First-principles data

tetragonal Au$_2$Zr (I4/mmm, no. 139)
functional: B3LYP
m$_{spin}$(Zr): 0.23 Bohr magnetons

B2 CoZr (Pm-3m, no. 221)
functional: LDA
m$_{spin}$(Zr): 0.00 Bohr magnetons
m$_{spin}$(Co): 0.00 Bohr magnetons

C15 Co$_2$Zr
functional: r2SCAN+D4
m$_{spin}$(Zr): 0.34 Bohr magnetons
m$_{spin}$(Co): 1.38 Bohr magnetons